DFT results

Compound & Case & Functional & Remark & Result \\
\hline
heavily oxygen-doped GaN (P63mc, 6.25% of the nitrogen replaced, 2.7×10²¹ dopant atoms/cm³) & neutral dopants in a periodic supercell, undoped r2SCAN lattice parameters, without SOC & HSE06 on r²SCAN geometries & this method missed its lab check & optical bandgap increase with E_F raised rigidly in the undoped host bands to give the same electron count 2.235 eV; rigid-band electron optical effective mass of the undoped host at equal carrier density 0.613 m₀; unscreened plasma frequency ħω_p (rigid-band model of the undoped host, same electron density) 2.49 eV \\
crystalline germanium (Fd-3m) with 8.1×10²⁰ cm⁻³ of indium impurities occupying 1.85% of the lattice sites & neutral dopants in a periodic supercell, undoped r2SCAN lattice parameters, without SOC, CBM taken at L & r²SCAN & the same calculation in HSE06 missed its lab check & optical gap widening in a charged cell of the undoped host with as many holes and a uniform negative background 0.685 eV; hole optical effective mass (undoped host, same hole concentration, jellium background) 0.294 m₀; unscreened plasma energy of the pristine host with as many holes and a uniform compensating background charge 1.95 eV \\